Q: What does DFT-PBEsol give for lutetium orthotantalate (LuTaO4) in Cmmm, orthorhombic?
A: The E_form is -3.30 eV/atom.